First-principles data

* V8N(210)/MgF2(110) interface: r²SCAN+rVV10 (remark: this method failed a lab check: work of separation) interfacial work of separation 0.95 J/m2
* I41/amd Sn(100) on P63mc AlN(10-10): r²SCAN+rVV10 (remark: this method failed a lab check: work of separation) interfacial work of separation 1.13 J/m2